Within MACE-MPA-0 (machine-learned potential), Ba<sub>2</sub>Cd<sub>2</sub>OP<sub>2</sub> [I4/mmm, No. 139] is found to have an elastic stiffness constant C<sub>44</sub> of 16.21 GPa, an isotropic Poisson ratio (VRH) of 0.333, a speed of sound (longitudinal, polycrystalline) of 4.038 km s⁻¹, a transverse wave speed c<sub>T</sub> in a polycrystalline solid of 2.020 km s⁻¹ and a Debye temperature from elastic constants of 230.6 K.

Within r2SCAN, ordered Sn<sub>0.6</sub>Si<sub>0.3</sub>Ge<sub>0.1</sub> [R3m, No. 160] (under uniaxial strain of +1% in the [11-20] direction) (remark: without LO-TO splitting) is found to have a highest optical phonon frequency at Γ of 361 cm^-1.